DFT results

Formula  Symmetry  Case  observed  Functional  Result
Sr2CuAsF2  P63/mmc  -  -  the Wannier-Mott model (on r²SCAN's masses and permittivity)  Wannier-Mott exciton radius 17.6 Å; Wannier–Mott exciton Rydberg energy Ry* 0.072 eV
Ba5Re3O15Br  P63cm  -  -  r²SCAN+rVV10  total magnetic moment per atom 0.00 μB/atom
tetragonal Na2BaAs2  I4/mmm  temperature: 600  -  PET-OMat, anharmonic (SCPH), on a structure that the potential relaxed and DFT didn't  lowest static phonon frequency in the supercell at 600 K (SCPH, machine-learned potential) 26 cm-1; static ω of the softest cell-doubling phonon (T = 600 K, SCPH, ML potential) 41 cm-1; static SCPH frequency of the lowest zone-center optical mode at 600 K using an MLIP 63 cm-1; σ^A (600 K, SCPH, MLIP, incl. zero-point motion) 0.43; volume at 600 K from SCPH with a machine-learned potential 29.25 Å3/atom; F_vib(600 K, SCPH, MLIP) -212.5 meV per atom
tetragonal Y2PdAg2  I4/mmm  -  -  DFT-PBEsol  direction-averaged CLTE (PBEsol, full QHA, T = 300 K) 16.0 ×10⁻⁶ K⁻¹; PBEsol thermal expansion mode cancellation ratio −α_neg/α_pos at 300 K 3 %; mismatch of mean αL(300 K) with 21 × 10⁻⁶ K⁻¹ (DFT-PBEsol) 6.6 ×10⁻⁶ K⁻¹
tetragonal Ca2MgTl3  P4/mmm  -  -  DFT-PBEsol  total magnetic moment per atom 0.00 μB/atom
monoclinic Pd2TeCl2  C2/c  -  -  DFT-HSE06  calculated minimum direct band gap 1.26 eV
KP2  Cmcm  -  -  r²SCAN+rVV10  majority-minus-minority spin polarisation of the current 0.0 %; rms group velocity of electrons at the Fermi energy 6.27 10⁵ m/s; minimum plasma frequency over all directions 0.48 eV; resistivity–mean free path product 55.7 10⁻¹⁶ Ω m²; product of bulk resistivity and mean free path along the most favourable axis 20.6 10⁻¹⁶ Ω m²; ħω_p (max) 3.95 eV
orthorhombic Al2TeS2  Imm2  -  -  r²SCAN+rVV10  heat of formation -0.95 eV/atom
monoclinic NaSbTe2  Cc  -  -  G0W0@r²SCAN (with r²SCAN's spin-orbit coupling added)  calculated spin-orbit-corrected G0W0 minimum direct gap 1.07 eV; smallest vertical gap minus band gap by single-shot GW including spin-orbit effects 0.12 eV
orthorhombic MgPdGa  Pnma  -  -  DFT-r2SCAN  line resistivity at 8 nm linewidth and 300 K (square cross-section, r2SCAN) 17.5 μΩ-cm
rhombohedral BaSrNCl  R3m  -  -  DFT-HSE06  calculated minimum direct band gap 2.46 eV
tetragonal ordered Mg0.5Zn0.5O  I41/amd  temperature: 300, bands: hse06, carriers: holes, doping: 19  Mg0.5Zn0.5O (alloy): band gap 4.5 eV (film)  derived from HSE06 and from r²SCAN's bands fitted to HSE06's (with spin-orbit coupling)  calculated Eg (with SOC) 3.75 eV